- C18H10Cl2N2 (space group P21/c): DD-r²SCANH computed direct gap Eg,dir 4.035 eV
- oxammite (C2H10N2O5), +2.4% isotropic strain within the (100) plane: RS-DDH computed direct gap Eg,dir 7.568 eV
- BaHfS3 (barium hafnium sulfide) (space group R-3): hybrid DFT (HSE06) computed direct gap Eg,dir 3.588 eV, median of the energy distribution of optical transitions 6.886 eV
- Cd6S5Te (space group R3): hybrid DFT (HSE06) computed direct gap Eg,dir 1.897 eV, hole eff. mass (directional harmonic avg.) 0.405 m₀
- Ba3As2S8 (space group P-3m1), +1.5% isotropic strain within the (0001) plane: hybrid DFT (HSE06) computed direct gap Eg,dir 2.398 eV, hole eff. mass (directional harmonic avg.) 0.842 m₀, median of the energy distribution of optical transitions 7.346 eV
- BeNa2GeS4 (space group I-4), cell parameters taken from BeAg2GeS4: hybrid DFT (HSE06) computed direct gap Eg,dir 4.515 eV, median of the energy distribution of optical transitions 8.102 eV
- C3BrN (space group P21/m): vdW-DF-C09 computed direct gap Eg,dir 2.959 eV
- potassium scandium selenide (KScSe2) (space group P3m1): MGGAC computed direct gap Eg,dir 2.855 eV
- lead cadmium iodide (Pb2CdI6) (space group P-31m): hybrid DFT (HSE06) computed direct gap Eg,dir 3.221 eV
- M'-LuTaO4 (space group P2/c), -2% biaxial strain in the (100) plane: hybrid DFT (HSE06) computed direct gap Eg,dir 5.884 eV
- C18H8N4O2 (space group C2/m), under uniaxial strain of -1% in the [100] direction: DD-PBE0 computed direct gap Eg,dir 3.667 eV
- SrBiCuS2Se (space group Cmcm), cell parameters taken from SrYCuS2Se: SCAN0 computed direct gap Eg,dir 3.245 eV
- GaAlPSb (space group P-4m2): hybrid DFT (HSE06) computed direct gap Eg,dir 1.034 eV
- RuAsSe (space group P21): DFT (r2SCAN) computed direct gap Eg,dir 1.283 eV
- rock salt rubidium fluoride, under uniaxial strain of +2% in the [001] direction: DFT (r2SCAN) computed direct gap Eg,dir 6.395 eV [measured: unstrained RbF (rock salt, Fm-3m): band gap = 10.3 eV (mostly low-temperature values)]
- barium indium tin phosphide (Ba2InSnP) (space group P21/m): hybrid DFT (HSE06) computed direct gap Eg,dir 0.424 eV
- C5FeO5 (space group C2/c), biaxially strained by +2% in the (001) plane, cell otherwise fixed: GW (G0W0@r²SCAN) computed direct gap Eg,dir 6.477 eV
- chalcopyrite-type CuPN2, +0.8% isotropic strain within the (100) plane: DD-PBE0 computed direct gap Eg,dir 3.553 eV
- lead zirconium tin oxide (Pb2ZrSnO6) (space group Pmm2), +2% isotropic strain within the (001) plane: GW (G0W0@r²SCAN) computed direct gap Eg,dir 3.767 eV
- Rb2CdGeSe4 (space group I-4), shear strain of +1.5% between the [100] and [001] directions: SOGGA11 computed direct gap Eg,dir 2.340 eV
- CsBrF6 (cesium hexafluorobromate) (space group R-3m): hybrid DFT (HSE06) computed direct gap Eg,dir 5.337 eV
- ZrGe2O6 (space group P-31m): TASK computed direct gap Eg,dir 5.037 eV
- Bi2ScS4Cl (space group C2/m), at 1.5 gigapascals: DFT (PBEsol) computed direct gap Eg,dir 1.867 eV
- indium lead gallium fluoride (InPbGaF6) (space group P312): SCAN computed direct gap Eg,dir 3.662 eV